We ran rev-vdW-DF2 on an ordered monolayer of the amine C6H7N (R-NH2 → RNH2*, R = phenyl) on clean Ta(110) (4.35 molecules/nm², 2 per cell) (remark: not every molecule is bonded to the surface; a ring has leant over, and binds through its carbons) and found that its mean number of bonds to the surface is 6 per molecule, its mean bond length from the molecule's C to the surface's Ta is 2.44 Å and its bond length from the molecule's N to the surface's Ta is 2.24 Å.
We ran rev-vdW-DF2 on an ordered monolayer of the phosphonic acid C7H9O3P (R-PO(OH)2 → RPO3H* + ½ H2, R = benzyl) on clean Ag(111) (4.63 molecules/nm², 2 per cell) and found that its mean number of bonds to the surface is 3 per molecule and its mean bond length from the molecule's O to the surface's Ag is 2.40 Å.
When an ordered monolayer of the alkyne C8H6 (R-C≡CH → RCC* + ½ H2, R = phenyl) on clean Ni(111) (4.81 molecules/nm², 2 per cell) is calculated with rev-vdW-DF2, the mean number of bonds to the surface is 5.5 per molecule and the mean bond length from the molecule's C to the surface's Ni is 1.97 Å.
When an ordered monolayer of the phosphonic acid C6H2F5O3P (R-PO(OH)2 → RPO3H* + ½ H2, R = pentafluorophenyl) on bare Rh(111) (3.22 molecules per nm², 2 per cell) is calculated with rev-vdW-DF2, the mean number of bonds to the surface is 3 per molecule and the mean bond length from the molecule's O to the surface's Rh is 2.27 Å.